Simulation summary

Compound  Symmetry  Case  Method  Remark  Step dipole moment per repeat unit (positive when it reduces the work function) [D]
Pt  #225  [11-2]-oriented open step edge on the (111) face, non-reconstructed (132) vicinal slab, 1 ML step height, 5.5 Å terrace width  r2SCAN+rVV10 on rescaled PBEsol geometries  such dipoles came out smaller than the few measured ones  0.259